BLYP gives IrPdNi2Si4 (Pm) a DOS near EF (about ±0.2 eV) of 0.263 states/eV per atom. rev-vdW-DF2 predicts that shandite Ni₃Sn₂S₂ has a DOS near EF (about ±0.2 eV) of 0.524 states/eV per atom. PBEsol gives KSbO2S (P4mm) (+2.25% shear strain between [001] and [110]) (remark: doubtful) a DOS near EF (about ±0.2 eV) of 0.303 states/eV per atom. r2SCAN gives ZrTa₂TiSi₄ (Pmm2) a DOS near EF (about ±0.2 eV) of 0.479 states/eV per atom. LDA gives PtSb₄ (Ccce) (in the unit cell of PtPb₄) a DOS near EF (about ±0.2 eV) of 0.588 states/eV per atom. r2SCAN predicts that AgIn₃ (I4/mmm) (ε_biax = +2% in the (001) plane) has a DOS near EF (about ±0.2 eV) of 0.393 states/eV per atom and an avg. Fermi velocity vF of 13.12 10⁵ m/s. PBEsol predicts that Fe₂CoNi (P4/mmm) (ε_biax = +1% in the (001) plane) has a DOS near EF (about ±0.2 eV) of 1.145 states/eV per atom, an avg. Fermi velocity vF of 2.840 10⁵ m/s, a spin polarization P close to the Fermi level of 1.54 % and a highest spin magnetic moment among all atomic sites of 2.309 μB. PBE predicts that IrPt₃Si₄ (Pm) (-2.25% (001) biaxial strain, out-of-plane dimension fixed) has a DOS near EF (about ±0.2 eV) of 0.227 states/eV per atom, an energy relative to the unstrained structure of 22.22 meV/atom and an average of the two in-plane principal stresses (tension taken as positive) of -11.11 GPa. r2SCAN gives Ge₂SiC (P4̄m2) (ε_biax = +2% in the (100) plane) a DOS near EF (about ±0.2 eV) of 0.058 states/eV per atom, an energy relative to the unstrained structure of 10.19 meV/atom and an average of the two in-plane principal stresses (tension taken as positive) of 4.904 GPa. WC predicts that FeCo4 (C2/m) (+3% uniaxial strain along [100]) has a DOS near EF (about ±0.2 eV) of 1.038 states/eV per atom, a spin polarization P close to the Fermi level of -64.49 % and a highest spin magnetic moment among all atomic sites of 2.484 μB. rev-vdW-DF2 gives SnTe₂ (tin ditelluride) (P3̄m1) a DOS near EF (about ±0.2 eV) of 0.612 states/eV per atom and an avg. Fermi velocity vF of 8.613 10⁵ m/s. LDA gives Ta₂N (ditantalum nitride) (P3̄1m) a DOS near EF (about ±0.2 eV) of 0.350 states/eV per atom. r2SCAN predicts that CuGe₃SSe₃ (R3m) has a DOS near EF (about ±0.2 eV) of 0.432 states/eV per atom. vdW-DF-cx predicts that PbHgO₂ (Pmma) (in the unit cell of PbCdO₂) (remark: doubtful: it relaxed to a cell whose proportions differ from the given one's by over 8%) has a DOS near EF (about ±0.2 eV) of 0.178 states/eV per atom. PBEsol predicts that Ru4Ir (Cm) has a DOS near EF (about ±0.2 eV) of 0.774 states/eV per atom. LDA (VWN) predicts that In₂GaTe₂Se (Immm) has a DOS near EF (about ±0.2 eV) of 0.372 states/eV per atom.